First-principles data

tetragonal strontium zinc fluoride (SrZnF4) [P4/mmm] by DFT-PBEsol => static εr 40.0
sphalerite-type CdTe by DFT-PBEsol => ρ 5.883 g/cm^3, nearest-neighbor distance averaged over all atoms 2.802 Å, unit cell dimension a 6.471 Å, ⟨d⟩ from the Cd site to its 4 NNs 2.802 Å [experiment: density = 5.854 g/cm³ (single crystal, 293 K), a = 6.481 Å (zincblende, 298 K)]